Simulation summary

DFT-PBEsol gives digallium pentatelluride (Ga<sub>2</sub>Te<sub>5</sub>) in C2/m, No. 12 an average nearest-neighbor distance at the 9-coordinate Ga site of 3.366 Å.